Simulation summary

formula, system, functional, remark, Sc-N bond length in the transition state (breaking bond) [Å], "N–H distance in the transition state, forming bond [Å]", modulus of the imaginary harmonic frequency of the transition structure on a rigid slab [cm-1], net atomic Bader charges summed over the adsorbate in the transition state [e], "ZPE correction to Ea,fwd [eV]"
reaction Sc(Me-amd)2* + H* → Sc(Me-amd)* + HMe-amd* on Sc/Si-terminated ScSi(010) (axes c < a < b), "HMe-amd: N,N'-dimethylacetamidine, Me-amd: N,N'-dimethylacetamidinate", rev-vdW-DF2, "the saddle is only one stage's, and another may be higher; DFT didn't follow the whole path", 3.18, 1.04, 39, -0.88, 0.12